Computed values

- CsLiGaF5 [#15]: BSE on r²SCAN Li K-edge XLD 21.80 Mb, Bethe-Salpeter exciton binding energy E_b of the first Li 1s absorption peak 1.9 eV
- CsLiAlF5 [#74]: BSE on r²SCAN Li K-edge XLD 20.50 Mb, Bethe-Salpeter exciton binding energy E_b of the first Li 1s absorption peak 3.4 eV
- RbLiAlF5 [#15]: BSE on r²SCAN Li K-edge XLD 25.90 Mb, Bethe-Salpeter exciton binding energy E_b of the first Li 1s absorption peak 2.9 eV